compound; case; theory; remark; result
N-decorated O vacancy near the interface of amorphous SiO2 on amorphous InGaZnO4; 2.2 Å into the amorphous InGaZnO4 from interface 2; HSE06; "one site in one model; a metastable level; the glass itself may hold the carrier; the defect moves or rebonds away from this site; includes a wider rearrangement of the stack; an unsure charge correction; this method missed its lab check"; (+3/+2) charge transition level above the VBM of amorphous InGaZnO4 2.39 eV
N_O near the a-Al2O3/a-InGaZnO4 interface; 2.6 Å into the amorphous Al2O3 from interface 2, at a site bonded to 2 Al; HISS; "one site in one model; includes a wider rearrangement of the stack; not converged with the cell's size; an unsure charge correction; its depth differs with its charge; the same calculation in HSE06 missed its lab check"; "(+5/+4) charge transition level above the VBM of amorphous InGaZnO4 1.43 eV; (+4/+1) charge transition level above the VBM of amorphous InGaZnO4 2.10 eV"
Ga_Hf near the a-HfO2/a-InGaZnO4 interface; 0.6 Å into the amorphous HfO2 from interface 2, at a site bonded to 8 O; HSE06; "one site in one model; a metastable level; involves a charge at which the stack's own anions bond to each other; this method missed its lab check"; "(+1/0) charge transition level above the VBM of amorphous InGaZnO4 1.72 eV; EC − Et (+1/0, a-InGaZnO4) 0.91 eV; (+1/0) charge transition level above the VBM of amorphous HfO2 1.20 eV; EC − Et (+1/0, a-HfO2) 4.35 eV"